Simulation summary

HSE06 run on baddeleyite (ZrO2), complex of Ge substituting for Zr and Nb substituting for Zr, charge -2, spin 1/2, about C1 symmetry, nucleus: O with 1 Ge at 1.98 Å, 1 Nb at 2.00 Å and 1 Zr at 2.05 Å, 2.0 Å from the atom with the most spin finished: ¹⁷O hyperfine coupling (Axx + Ayy + Azz)/3 = 2.90 MHz, ¹⁷O dipolar hyperfine coupling T (A∥ = a_iso + 2T) = -1.31 MHz, ¹⁷O quadrupole coupling constant = 1.44 MHz, EFG asymmetry parameter η = 0.48, atomic spin population (Voronoi partitioning) = 0.006 electrons, integrated p spin density inside the atomic PAW sphere = -0.008 electrons
r2SCAN on HSE06 geometries run on monoclinic Ga2O3, complex of F substituting for O and Mg substituting for Ga, charge +1, spin 1/2, on the O site with 3 Ga at a mean 1.91 Å and the Ga site with 6 O at a mean 2.00 Å, about C1 symmetry, nucleus: O with 3 Ga at 1.85 to 1.93 Å, 2.77 Å from the atom with the most spin (remark: in a test radical the isotropic part was over 25% off the all-electron value) finished: ¹⁷O hyperfine coupling (Axx + Ayy + Azz)/3 = -5.89 MHz, ¹⁷O dipolar hyperfine coupling T (A∥ = a_iso + 2T) = -8.00 MHz
PBEsol on HSE06 geometries run on m-HfO2, complex of Y substituting for Hf and a Li interstitial defect, charge +1, spin 1/2, about C1 symmetry, nucleus: O with 2 Hf at 2.01 to 2.09 Å and 1 Y at 2.16 Å, 2.9 Å from the atom with the most spin (remark: a lower, rearranged state exists) finished: ¹⁷O hyperfine coupling (Axx + Ayy + Azz)/3 = -3.54 MHz, ¹⁷O dipolar hyperfine coupling T (A∥ = a_iso + 2T) = -7.38 MHz, ¹⁷O quadrupole coupling constant = 1.54 MHz, atomic spin population (Voronoi partitioning) = 0.047 electrons
PBEsol on HSE06 geometries run on ZrHfO4 [Pc, monoclinic], complex of Al substituting for Hf and Y substituting for Hf, polar orthorhombic phase, Hf and Zr in alternate (001) planes, charge -1, spin 1/2, about C1 symmetry, nucleus: O with 1 Al at 1.99 Å, 1 Hf at 2.06 Å, 1 Zr at 2.21 Å and 1 O at 2.29 Å, 2.29 Å from the atom with the most spin (remark: this charge is never the stable one) finished: ¹⁷O hyperfine coupling (Axx + Ayy + Azz)/3 = -36.9 MHz, ¹⁷O dipolar hyperfine coupling T (A∥ = a_iso + 2T) = -46.0 MHz, ¹⁷O quadrupole coupling constant = -3.77 MHz, atomic spin population (Voronoi partitioning) = 0.295 electrons